{"compound": "Fe3As2P4", "space_group": "Pnnm", "method": "DFT-r2SCAN", "K_0 [GPa]": 173}
{"compound": "Ba3CoO3I2", "space_group": "P-6m2", "method": "r2SCAN+U", "atomic volume [Å3/atom]": 27.2}
{"compound": "CaRu4Zn2Ge2", "space_group": "I4/mmm", "method": "DFT-r2SCAN", "formation energy from the elements [eV/atom]": -0.17}
{"compound": "Li3NiN", "space_group": "Pm-3m", "method": "DFT-PBEsol", "D_calc [g/cc]": 2.86, "density of states at the Fermi level [per eV per atom]": 0.66}